Computed values

Calculations on the (110) surface plane of zinc-blende CuCl (F4̄3m, No. 216) (5.6 Å thick film) with PBE (remark: doubtful: it includes the strain energy of another functional's geometry) yield an E_surf of -0.12 J/m^2. Calculations on the (110) surface plane of PtLu₂Li (Fm3̄m, No. 225) (7.2 Å thick film) with PET-OMAD-S (machine-learned potential) yield an E_surf of 1.18 J/m^2.